First-principles data

r2SCAN meta-GGA predicts that KScVO4F [Pna21] has a K_0 of 48 GPa.

r2SCAN meta-GGA gives MnZnP7 [No. 1] a K_0 of 114 GPa.